DFT results

NbHfO4 [Cmmm] (at the lattice parameters of NbTiO4) was studied in DFT-LDA, where its DOS near EF (about ±0.2 eV) equals 0.392 states/eV per atom. Pb2FeNbO6 [P4/mmm] was studied in PBE+U, where its DOS near EF (about ±0.2 eV) equals 0.029 states/eV per atom, its spin polarization ratio near the Fermi energy equals 53.49 % and its largest on-site spin moment equals 4.162 μB. Measurements on PbFe0.5Nb0.5O3 (alloy, rhombohedral perovskite, R3) find an ordered moment of 2.55 μB (polycrystal, for Fe, 4.2 K, neutron diffraction). Within MS2, Co2NiAl [P-6m2] is found to have a DOS near EF (about ±0.2 eV) of 0.700 states/eV per atom, an average electron speed at the Fermi level of 2.929 10⁵ m/s, a spin polarization ratio near the Fermi energy of -45.57 % and a largest on-site spin moment of 1.573 μB. Within PW91, zincblende Sn0.5Ge0.5 (remark: doubtful) is found to have a DOS near EF (about ±0.2 eV) of 0.042 states/eV per atom. LiNbO3-type MnSnO3 (biaxial ε∥ = -1%, (0001) plane) was studied in DFT (PBEsol) (remark: doubtful), where its DOS near EF (about ±0.2 eV) equals 0.095 states/eV per atom. ScH2 [Fm-3m] (on the lattice of LuH2) was studied in DFT (PBEsol), where its DOS near EF (about ±0.2 eV) equals 0.273 states/eV per atom, its average electron speed at the Fermi level equals 5.055 10⁵ m/s, its Drude ħω_p (rms average over x, y and z) equals 4.309 eV and its mean ρ0 × λ over crystal directions equals 13.71 10⁻¹⁶ Ω m². Within r2SCAN meta-GGA, simple cubic As is found to have a DOS near EF (about ±0.2 eV) of 0.380 states/eV per atom and an average electron speed at the Fermi level of 17.08 10⁵ m/s. Within DFT (PBEsol), B2 AgMg (at the lattice parameters of AgCd) is found to have a DOS near EF (about ±0.2 eV) of 0.288 states/eV per atom, an average electron speed at the Fermi level of 13.00 10⁵ m/s, a Hill shear modulus of 32.92 GPa, an isotropic Young's modulus in the Voigt–Reuss–Hill (VRH) scheme of 84.50 GPa, a c11 of 84.68 GPa and a c12 of 55.28 GPa. In the lab, unstrained AgMg (beta', Pm-3m) shows a C12 of 56.35 GPa (single crystal, 300 K). In the lab, unstrained AgMg (Pm-3m) shows a C11 of 85 GPa. Mn2FePtNi4 [Pmm2] was studied in r2SCAN meta-GGA, where its DOS near EF (about ±0.2 eV) equals 0.547 states/eV per atom, its spin polarization ratio near the Fermi energy equals -44.95 % and its largest on-site spin moment equals 3.757 μB. LaSrBi [Imm2] was studied in DFT (PBEsol), where its DOS near EF (about ±0.2 eV) equals 1.123 states/eV per atom. PdSn4 [Ccce] (uniaxial strain ∥ [001]: -1.5%) was studied in DFT (PBE), where its DOS near EF (about ±0.2 eV) equals 0.361 states/eV per atom, its strain energy per atom equals 1.180 meV atom⁻¹ and its uniaxial stress σ (positive in tension) equals -0.592 GPa. HfV2N3 [P-3m1] (at the lattice parameters of HfZr2N3) was studied in DFT (PBE), where its DOS near EF (about ±0.2 eV) equals 0.558 states/eV per atom, its spin polarization ratio near the Fermi energy equals 22.52 % and its largest on-site spin moment equals 0.458 μB. Within AM05, Na3Sb [Pmm2] is found to have a DOS near EF (about ±0.2 eV) of 0.267 states/eV per atom and an average electron speed at the Fermi level of 6.498 10⁵ m/s. NbCo2Ga [P4/mmm] was studied in revPBE, where its DOS near EF (about ±0.2 eV) equals 0.763 states/eV per atom and its average electron speed at the Fermi level equals 3.696 10⁵ m/s. KNi2Se2 [I4/mmm] (biaxial ε∥ = +1.6%, (001) plane) was studied in LAK, where its DOS near EF (about ±0.2 eV) equals 1.038 states/eV per atom. Au3InSn [P2/m] was studied in DFT (PBE), where its DOS near EF (about ±0.2 eV) equals 0.296 states/eV per atom. Within DFT (PBE), Ba2ZrRuO6 [Fm-3m] (biaxial ε∥ = -1%, (001) plane) is found to have a DOS near EF (about ±0.2 eV) of 0.264 states/eV per atom, a spin polarization ratio near the Fermi energy of -97.32 %, a largest on-site spin moment of 1.389 μB, a strain energy per atom of 3.278 meV atom⁻¹ and an average in-plane normal stress (+ tensile, − compressive) of -3.580 GPa. PtNiCu2Al4 [Pmmm] (-2% biaxial strain in the (001) plane) was studied in r2SCAN+rVV10, where its DOS near EF (about ±0.2 eV) equals 0.240 states/eV per atom. PdAuPb8 [C222] was studied in DFT (PBE) (remark: doubtful), where its DOS near EF (about ±0.2 eV) equals 0.559 states/eV per atom. Within r2SCAN meta-GGA, fluorite HfH2 [Fm-3m] (remark: doubtful: the average over energy may be far from the value at the Fermi level itself, and can even change the other way) is found to have a DOS near EF (about ±0.2 eV) of 0.385 states/eV per atom. Within DFT (PBEsol), SrFe2TiO6 [R32] is found to have a DOS near EF (about ±0.2 eV) of 0.438 states/eV per atom, a spin polarization ratio near the Fermi energy of -71.47 % and a largest on-site spin moment of 2.589 μB. Within DFT (PBEsol), a sheet of NbZrS2Te2 (+2.4% biaxial strain in its plane) is found to have a DOS near EF (about ±0.2 eV) of 0.624 states/eV per atom, a strain energy per atom of 9.259 meV atom⁻¹ and a mean in-plane 2D stress (positive = tensile) of 1.649 N/m. HfPtSe2Te2 [Pm] (at the lattice parameters of HfZrSe2Te2) was studied in PBE+D3(BJ), where its DOS near EF (about ±0.2 eV) equals 0.210 states/eV per atom. Within DFT (PBE), TaW [Cmmm] is found to have a DOS near EF (about ±0.2 eV) of 0.766 states/eV per atom, an average electron speed at the Fermi level of 6.241 10⁵ m/s, a Hill shear modulus of 75.88 GPa, an isotropic Young's modulus in the Voigt–Reuss–Hill (VRH) scheme of 206.5 GPa, a Poisson's ratio from the Hill-averaged bulk and shear moduli of 0.360 and a longitudinal sound speed in the polycrystalline material of 4.424 km/s. Within DFT-LDA, rhombohedral Sb (biaxial ε∥ = +1%, (0001) plane) (remark: doubtful) is found to have a DOS near EF (about ±0.2 eV) of 0.060 states/eV per atom. Within DFT (PBEsol), Sn2TiTaO6 [Pmm2] (ε_biax = +2% in the (001) plane, all other strains zero) is found to have a DOS near EF (about ±0.2 eV) of 0.367 states/eV per atom, a strain energy per atom of 10.93 meV atom⁻¹ and an average in-plane normal stress (+ tensile, − compressive) of 6.913 GPa. Within DFT (PBEsol), LiAg7 [Fm-3m] is found to have a DOS near EF (about ±0.2 eV) of 0.293 states/eV per atom, a Hill shear modulus of 36.64 GPa, an isotropic Young's modulus in the Voigt–Reuss–Hill (VRH) scheme of 98.18 GPa, a c11 of 128.7 GPa, a c12 of 88.88 GPa and a c44 of 55.04 GPa. Within DFT (PBEsol), Cu2Mn2AsSb [P4mm] (uniaxially strained by +2.4% along [001], zero transverse strain) (remark: not the ground state) is found to have a DOS near EF (about ±0.2 eV) of 0.611 states/eV per atom, a spin polarization ratio near the Fermi energy of -37.27 %, a largest on-site spin moment of 3.591 μB, a strain energy per atom of 4.000 meV atom⁻¹ and a uniaxial stress σ (positive in tension) of 3.450 GPa. δ′-Ti2N [I41/amd] (biaxial ε∥ = -2%, (100) plane) was studied in DFT (PBEsol), where its DOS near EF (about ±0.2 eV) equals 0.441 states/eV per atom, its strain energy per atom equals 13.01 meV atom⁻¹ and its average in-plane normal stress (+ tensile, − compressive) equals -8.371 GPa. HfMoCO [P3m1] (at the lattice parameters of HfMoCN) was studied in DFT (PBE), where its DOS near EF (about ±0.2 eV) equals 0.408 states/eV per atom and its average electron speed at the Fermi level equals 2.500 10⁵ m/s. Within DFT (PBEsol), Na4Zn2CS2 [P4/mmm] is found to have a DOS near EF (about ±0.2 eV) of 0.296 states/eV per atom. SnMoS2Se2 [P3m1] was studied in r2SCAN meta-GGA, where its DOS near EF (about ±0.2 eV) equals 0.198 states/eV per atom.